Formula & Symmetry & Case & Method & Remark & Density of states within about 0.2 eV of the Fermi level [states/eV per atom] \\
\hline
Sn2Se3 & P-3m1 & sheet, 1 layer & HSE12s & doubtful: the k-mesh, or the interpolation on it, may be too coarse & 0.262 \\